First-principles data

r2SCAN+rVV10 run on K4TiS4 (P42/nmc) finished: hole mass (in the ab plane) = 4.0 m_e, hole mass (along c) = 9.0 m_e
r2SCAN meta-GGA run on ScCu3 (Pmmn) finished: reflectance (450 nm) = 48 %, reflectance (550 nm) = 49 %, reflectance (633 nm) = 54 %, reflectance (650 nm) = 55 %